First-principles data

## Ag3 Pt1 [Pm-3m], element: Pt
DFT (r2SCAN) results
mean screening shift of the Pt 4f7/2 core level: 0.65 eV